gaseous RuI2(CO)2⁺, doublet, cation of: dicarbonyldiiodoruthenium by ωB97X-D3(BJ) -> Hirshfeld charge on the Ru atom 0.43 e, Hirshfeld charge on each I atom 0.16 e, Hirshfeld charge on each carbonyl ligand 0.13 e, Hirshfeld spin population on the Ru atom 0.22, Hirshfeld spin population on each I atom 0.40, Hirshfeld spin population on each carbonyl ligand -0.01
gaseous RuHF, name: fluorohydridoruthenium by ωB97X-D3(BJ) (remark: a ground state's spin is unsure) -> Hirshfeld charge on the Ru atom 0.53 e, Hirshfeld charge on the H atom -0.18 e, Hirshfeld charge on the F atom -0.35 e, Hirshfeld spin population on the Ru atom 3.71, Hirshfeld spin population on the H atom 0.07, Hirshfeld spin population on the F atom 0.22
gaseous Ru(OMe)2⁺, doublet, cation of: dimethoxoruthenium by ωB97X-D3(BJ) (remark: a ground state's spin is unsure) -> Hirshfeld charge on the Ru atom 0.71 e, Hirshfeld charge on each methoxo ligand 0.14 e, Hirshfeld spin population on the Ru atom 0.93, Hirshfeld spin population on each methoxo ligand 0.04
gaseous RuO(OH)⁺, singlet, cation of: hydroxooxoruthenium by ωB97X-D3(BJ) -> Hirshfeld charge on the Ru atom 1.06 e, Hirshfeld charge on the lone O on the central Ru -0.08 e, Hirshfeld charge on the hydroxo ligand 0.01 e
gaseous Ru(C6H6)(chd)⁺, doublet, cation of: (benzene)(1,3-cyclohexadiene)ruthenium by ωB97X-D3(BJ) -> Hirshfeld charge on the Ru atom 0.41 e, Hirshfeld charge on the benzene ligand 0.38 e, Hirshfeld charge on the 1,3-cyclohexadiene ligand 0.21 e, Hirshfeld spin population on the Ru atom 0.65, Hirshfeld spin population on the benzene ligand 0.10, Hirshfeld spin population on the 1,3-cyclohexadiene ligand 0.25
gaseous Ru(CO)2(CNMe), name: dicarbonyl(methyl isocyanide)ruthenium by ωB97X-D3(BJ) -> Hirshfeld charge on the Ru atom 0.12 e, least positive Hirshfeld charge on one carbonyl ligand -0.16 e, most positive Hirshfeld charge on one carbonyl ligand -0.10 e, Hirshfeld charge on the methyl isocyanide ligand 0.14 e
gaseous RuO2(OH)2⁺, doublet, cation of: dihydroxodioxoruthenium by ωB97X-D3(BJ) -> Hirshfeld charge on the Ru atom 1.14 e, least positive Hirshfeld charge on one lone O on the central Ru -0.11 e, most positive Hirshfeld charge on one lone O on the central Ru -0.10 e, Hirshfeld charge on each hydroxo ligand 0.04 e, Hirshfeld spin population on the Ru atom 0.38, lowest Hirshfeld spin population on one lone O on the central Ru -0.04
gaseous RuI4, name: ruthenium tetraiodide by ωB97X-D3(BJ) -> Hirshfeld charge on the Ru atom 0.22 e, Hirshfeld charge on each I atom -0.06 e
gaseous Ru(CO)2⁻, doublet, anion of: dicarbonylruthenium by ωB97X-D3(BJ) -> Hirshfeld charge on the Ru atom -0.09 e, Hirshfeld charge on each carbonyl ligand -0.46 e, Hirshfeld spin population on the Ru atom 1.08, Hirshfeld spin population on each carbonyl ligand -0.04
gaseous Ru(acac)(cod)⁺, triplet, cation of: (acetylacetonato)(1,5-cyclooctadiene)ruthenium by ωB97X-D3(BJ) -> Hirshfeld charge on the Ru atom 0.64 e, Hirshfeld charge on the acetylacetonato ligand 0.01 e, Hirshfeld charge on the 1,5-cyclooctadiene ligand 0.35 e, Hirshfeld spin population on the Ru atom 1.82, Hirshfeld spin population on the acetylacetonato ligand 0.13, Hirshfeld spin population on the 1,5-cyclooctadiene ligand 0.05
gaseous Ru(EtCp)Me(CO)2⁺, doublet, cation of: dicarbonyl(ethylcyclopentadienyl)(methyl)ruthenium by ωB97X-D3(BJ) -> Hirshfeld charge on the Ru atom 0.43 e, Hirshfeld charge on the ethylcyclopentadienyl ligand 0.38 e, Hirshfeld charge on the methyl ligand -0.04 e, Hirshfeld charge on each carbonyl ligand 0.11 e, Hirshfeld spin population on the Ru atom 0.63, Hirshfeld spin population on the ethylcyclopentadienyl ligand 0.18
gaseous RuO2H⁻, singlet, anion of: hydridodioxoruthenium by ωB97X-D3(BJ) -> Hirshfeld charge on the Ru atom 0.14 e, Hirshfeld charge on each O atom -0.48 e, Hirshfeld charge on the H atom -0.17 e